Calculated properties

A F_O center (site 2 of 3) in BaO₆Cl₂ (#43) (on 1 of 24 sublattice sites) was studied in PBEsol, where its total spin magnetic moment of the cell equals 1 Bohr magnetons and its largest on-site spin moment equals 0.217 Bohr magnetons.
As substituting for N in CuPN2 (I-42d) (1 in 20) was studied in PBEsol (remark: doubtful: the cell isn't fully relaxed), where its substitution energy E_sub equals 3.40 eV.
Within r2SCAN-L, a Cd_Sc center in ScSH (#187) (on 1 of 8 sublattice sites) (remark: doubtful: the moment doesn't fit the electron count, so bands are partly filled on this k-mesh) is found to have a total spin magnetic moment of the cell of 0.630 Bohr magnetons and a largest on-site spin moment of 0.052 Bohr magnetons.
The (11-20) face of InAuZr (#194) (thickness t = 7.2 Å) was studied in r2SCAN+SOC, where its mean density of states in a window of roughly ±0.2 eV centred on E_F equals 0.900 states/eV per atom.